Calculated properties

The (10-10) surface of MnCuGa (P-62m) (20.1 Å film) was studied in mBEEF, where its magnetic moment equals 1.30 μB per atom.
a tetragonal VO(100) slab (P4/nmm, #129) (film thickness 9.8 Å) was studied in HSE06 (remark: doubtful: it includes the strain energy of another functional's geometry), where its surface energy equals -0.18 J/m².
Within r2SCAN, the (11-20) surface of SnGe3 (R-3) (15.5 Å film) is found to have a work function of 4.65 eV.
Within MACE-MPA-0 (machine-learned potential), Cd4Zn2Se3STe2 (Cm) is found to have a volume of 29.5 Å³ per atom.
A Se_P center (next to 4 Ga) in orthorhombic Ga2InP2Sb (Imm2, #44) (sublattice concentration 1/10) was studied in r2SCAN, where its substitution energy equals 0.37 eV.
Within r2SCAN, a Sn_Ni (q = 0) center in cubic SnAlNi (F-43m, #216) (supercell size: 24 atoms) is found to have a mean outward shift of the defect site's first shell of neighbours of 0.246 Å and a largest shift of a host atom of 0.255 Å.
Within r2SCAN, a neutral Ag-on-Rh antisite in Ca2RhAgN (P4/mmm) (30-atom cell, from the pure elements) is found to have a formation energy of 1.92 eV.
cubic Rh6Sc2B (Fm-3m, #225) was studied in PBEsol, where its lowest optical phonon at the zone centre (negative if imaginary) equals 122.0 cm⁻¹.
Within HSE06, a V_Ti (q = 0) center (next to 4 C and 2 N) in tetragonal Ti5CN4 (I4/mmm, #139) (50-atom simulation cell, with respect to the elemental phases) (remark: doubtful: it includes the strain energy of another functional's geometry) is found to have a formation energy of 5.80 eV.
The (100) surface of ScRuCoP2 (I-4m2) (3.8 Å film) was studied in PBEsol, where its work function equals 4.51 eV.
Within vdW-DF2, a Rh_Sr center in cubic perovskite SrSiO3 (sublattice concentration 1/8) is found to have a net spin moment of the cell of 3 μB and a largest spin moment on one atom of 2.284 μB.
Within GAM, an I_Se center (site 3 of 3) in hexagonal Mo3NbS2Se6 (P-6m2, #187) (sublattice concentration 1/18) (remark: doubtful: it includes the strain energy of another functional's geometry) is found to have a substitution energy of 1.59 eV.
Within r2SCAN+SOC, a monoclinic CuRhSe4(100) slab (P2/m, #10) (film thickness 4.8 Å) is found to have a work function of 5.61 eV.
Within r2SCAN+SOC, a tetragonal Zn3AuIr2(110) slab (P4/mmm, #123) (film thickness 6.5 Å) is found to have a density of states within about 0.2 eV of the Fermi level of 0.623 states/eV per atom.
tetragonal AlCu2Sc3 (P4/mmm, #123) was studied in rev-vdW-DF2, where its density of states within about 0.4 eV of the Fermi level equals 0.779 states/eV per atom.
Within r2SCAN, a V_B (q = 0) center (3-fold site) in orthorhombic AlMn3B4 (Pmmm, #47) (supercell size: 32 atoms) (remark: doubtful: the cell may not be fully relaxed) is found to have a net spin moment of the cell of 21.76 μB and a largest spin moment on one atom of 2.028 μB.